Ti6Ir7Al16 (space group Fm-3m), In substituting for Ir (site 2 of 2), 1 in 7 by DFT-HSE06 → density of states within about 0.4 eV of the Fermi energy 0.205 states/eV per atom